Within TASK, S on As's site with added H near the interface of Al2O3 on As-terminated In0.5Ga0.5As(001) (4.0 Å into the In0.5Ga0.5As from interface 1, the upper As-terminated (001) face of In0.5Ga0.5As against Al2O3) (remark: one site in one model; shallow levels aren't counted) is found to have a lowest-energy charge state over the entire In₀.₅Ga₀.₅As bandgap of 0.00 e.